Simulation summary

According to ωB97M-V//ωB97X-D3(BJ), the gas-phase dissociative electron attachment e⁻ + LiF → Li⁻ + F (remark: not checked against measurements) has a thermodynamic energy threshold E_thr at 0 K of 5.41 eV.

According to ωB97M-V//ωB97X-D3(BJ), the gas-phase dissociative electron attachment e⁻ + MoO2Cl2(OMe2) → MoO2Cl2⁻ + Me2O (remark: not checked against measurements) has a thermodynamic energy threshold E_thr at 0 K of -2.30 eV.

At the B2GP-PLYP-D3(BJ)//ωB97X-D3(BJ) level, the gas-phase ion-pair formation e⁻ + Ti(OtBu)2 → Ti(OtBu)⁺ (rearranged) + OtBu⁻ + e⁻ (remark: not checked against measurements) shows a thermodynamic energy threshold E_thr at 0 K of 9.46 eV.

According to ωB97M-V//ωB97X-D3(BJ), the gas-phase ion-pair formation e⁻ + GeMe2(OMe) → GeMe2⁺ + OCH3⁻ + e⁻ (remark: not checked against measurements) has a thermodynamic energy threshold E_thr at 0 K of 8.94 eV.

At the B2GP-PLYP-D3(BJ)//ωB97X-D3(BJ) level, the gas-phase ion-pair formation e⁻ + Te(SiMe3)F → TeF⁻ + SiMe3⁺ + e⁻ (remark: not checked against measurements) shows a thermodynamic energy threshold E_thr at 0 K of 6.94 eV.

At the B2GP-PLYP-D3(BJ)//ωB97X-D3(BJ) level, the gas-phase dissociative electron attachment e⁻ + CH3C≡CH → C2H + CH3⁻ (parent molecule: propyne) (remark: not checked against measurements) shows a thermodynamic energy threshold E_thr at 0 K of 5.53 eV.

According to r2SCAN-D4//ωB97X-D3(BJ), the polar dissociation of an isolated RhFCl molecule to RhF⁺ and Cl⁻ by electron impact (remark: not checked against measurements) has a thermodynamic energy threshold E_thr at 0 K of 9.20 eV.

According to r2SCAN-D4//ωB97X-D3(BJ), the gas-phase ion-pair formation e⁻ + InFI2 → InI2⁺ + F⁻ + e⁻ (remark: not checked against measurements) has a thermodynamic energy threshold E_thr at 0 K of 8.60 eV.

According to B2GP-PLYP-D3(BJ)//ωB97X-D3(BJ), the gas-phase dissociative electron attachment e⁻ + MgH(OEt) → Mg(OEt) + H⁻ (remark: not checked against measurements) has a thermodynamic energy threshold E_thr at 0 K of 2.35 eV.

At the r2SCAN-D4//ωB97X-D3(BJ) level, the gas-phase dissociative ionization e⁻ + SnMe3(NHMe) → SnMe3 + NHMe⁺ (rearranged) + 2 e⁻ (remark: not checked against measurements) shows a thermodynamic energy threshold E_thr at 0 K of 8.88 eV.

At the PBE0-D3(BJ)//ωB97X-D3(BJ) level, the gas-phase dissociative ionization e⁻ + SiMe → Si + CH3⁺ + 2 e⁻ (remark: not checked against measurements) shows a thermodynamic energy threshold E_thr at 0 K of 12.96 eV.

According to B2GP-PLYP-D3(BJ)//ωB97X-D3(BJ), the gas-phase dissociative ionization e⁻ + Si(iPr)Cl3 → SiCl3 + iPr⁺ + 2 e⁻ (remark: not checked against measurements) has a thermodynamic energy threshold E_thr at 0 K of 11.02 eV.

At the CCSD(T)//ωB97X-D3(BJ) level, the gas-phase dissociative ionization e⁻ + InCl(NMe3) → In(NMe3) + Cl⁺ + 2 e⁻ (remark: not checked against measurements) shows a thermodynamic energy threshold E_thr at 0 K of 17.49 eV.

According to B2GP-PLYP-D3(BJ)//ωB97X-D3(BJ), the gas-phase dissociative ionization e⁻ + MnH → Mn⁺ + H + 2 e⁻ (remark: not checked against measurements; a ground state's spin is unsure) has a thermodynamic energy threshold E_thr at 0 K of 8.80 eV.

At the ωB97M-V//ωB97X-D3(BJ) level, dissociative ionization of gas-phase GeOF2 by electron impact to give GeOF⁺ + F + 2e⁻ (remark: not checked against measurements) shows a thermodynamic energy threshold E_thr at 0 K of 14.79 eV.

According to B2GP-PLYP-D3(BJ)//ωB97X-D3(BJ), dissociative ionization of gas-phase BH2F by electron impact to give BH2⁺ + F + 2e⁻ (remark: not checked against measurements) has a thermodynamic energy threshold E_thr at 0 K of 15.42 eV.